Computed values

MnZnFe4O8 (space group F-43m), neutral H interstitial, 28-atom cell, from the pure elements | DFT-r2SCAN (remark: doubtful) | formation enthalpy 0.29 eV